With PBEsol, we obtain for AgCd2BO4 (space group I-42m) an elastic stiffness coefficient c33 of 146.3 GPa, an elastic stiffness coefficient c44 of 33.06 GPa, a Poisson's ratio (Voigt–Reuss–Hill average) of 0.416, a polycrystalline longitudinal sound velocity of 4.950 km s⁻¹, a transverse wave speed cT in a polycrystalline solid of 1.877 km s⁻¹ and a ΘD (elastic) of 274.5 K.
Calculations on RbNa2TaSe4 (space group I-42m) (external pressure of 4 GPa) with LC-ωPBE+SOC yield a calculated bandgap energy of 7.43 eV.
Calculations on V5Cr (space group P4/mmm) with PET-OMat-S (machine-learned potential) yield a minimum optical phonon frequency ω_min at the Γ point (imaginary modes negative) of 46.54 cm^-1.
With r2SCAN, we obtain for W2CuAl (space group Pmmm) (using the Ti2CuAl cell parameters) a mean NN distance of 2.666 angstrom and a mean W-site bond distance (CN = 12) of 2.771 angstrom.